{"formula": "CuAl2O4", "sg": "I41/amd, tetragonal", "xc": "Boltzmann equation in r²SCAN+U", "share of the lattice thermal conductivity that is tunnelling between modes at 300 K by the Boltzmann equation in r2SCAN+U [%]": 12.60, "mean width of the phonons, as a share of their frequency, in r2SCAN+U at 300 K [%]": 2.6}
{"formula": "CoAl(BO3)2", "sg": "P2/c, monoclinic", "xc": "Boltzmann equation in r²SCAN+U", "share of the lattice thermal conductivity that is tunnelling between modes at 300 K by the Boltzmann equation in r2SCAN+U [%]": 1.12, "ratio of the best direction's lattice thermal conductivity to the worst's at 300 K by the Boltzmann equation in r2SCAN+U": 1.17, "lattice thermal conductivity in its worst direction at 300 K by the Boltzmann equation in r2SCAN+U [W/(m K)]": 40.41, "mean width of the phonons, as a share of their frequency, at 300 K by the Boltzmann equation in r2SCAN+U [%]": 0.49, "mean lattice thermal conductivity in r2SCAN+U at 300 K [W/(m K)]": 43.7}
{"formula": "VO", "sg": "Cmcm, orthorhombic", "xc": "Boltzmann equation in r²SCAN+U", "share of the lattice thermal conductivity that is tunnelling between modes at 300 K by the Boltzmann equation in r2SCAN+U [%]": 0.85, "mean width of the phonons, as a share of their frequency, at 300 K by the Boltzmann equation in r2SCAN+U [%]": 0.63}
{"formula": "BiNiO4", "sg": "I41md, tetragonal", "xc": "Boltzmann equation in r²SCAN+U", "share of the lattice thermal conductivity that is tunnelling between modes at 300 K by the Boltzmann equation in r2SCAN+U [%]": 4.00, "mean width of the phonons, as a share of their frequency, at 300 K by the Boltzmann equation in r2SCAN+U [%]": 1.60}
{"formula": "LuTiO3", "sg": "Pnma, orthorhombic", "xc": "Boltzmann equation in r²SCAN+U", "share of the lattice thermal conductivity that is tunnelling between modes at 300 K by the Boltzmann equation in r2SCAN+U [%]": 11.09, "mean width of the phonons, as a share of their frequency, in r2SCAN+U at 300 K [%]": 2.5}
{"formula": "KCuO2", "sg": "P4/mbm, tetragonal", "xc": "Boltzmann equation in r²SCAN+U", "share of the lattice thermal conductivity that is tunnelling between modes at 300 K by the Boltzmann equation in r2SCAN+U [%]": 2.32, "ratio of the lattice thermal conductivity in r2SCAN+U at 300 K in the best direction to that in the worst": 9.9, "lattice thermal conductivity in r2SCAN+U at 300 K in the worst direction [W/(m K)]": 3.15, "mean width of the phonons, as a share of their frequency, in r2SCAN+U at 300 K [%]": 3.0, "mean lattice thermal conductivity at 300 K by the Boltzmann equation in r2SCAN+U [W/(m K)]": 12.46}
{"formula": "LiCuO2", "sg": "C2/m, monoclinic", "xc": "Boltzmann equation in r²SCAN+U", "share of the lattice thermal conductivity that is tunnelling between modes at 300 K by the Boltzmann equation in r2SCAN+U [%]": 2.04, "ratio of the lattice thermal conductivity in r2SCAN+U at 300 K in the best direction to that in the worst": 5.8, "lattice thermal conductivity in r2SCAN+U at 300 K in the worst direction [W/(m K)]": 5.69, "mean width of the phonons, as a share of their frequency, in r2SCAN+U at 300 K [%]": 3.6, "mean lattice thermal conductivity at 300 K by the Boltzmann equation in r2SCAN+U [W/(m K)]": 15.50}
{"formula": "Cu2Ta4O11", "sg": "C2221, orthorhombic", "xc": "Boltzmann equation in r²SCAN+U", "share of the lattice thermal conductivity that is tunnelling between modes at 300 K by the Boltzmann equation in r2SCAN+U [%]": 48.00, "ratio of the best direction's lattice thermal conductivity to the worst's at 300 K by the Boltzmann equation in r2SCAN+U": 1.61, "lattice thermal conductivity in its worst direction at 300 K by the Boltzmann equation in r2SCAN+U [W/(m K)]": 1.25, "mean width of the phonons, as a share of their frequency, in r2SCAN+U at 300 K [%]": 7.3, "mean lattice thermal conductivity in r2SCAN+U at 300 K [W/(m K)]": 1.53}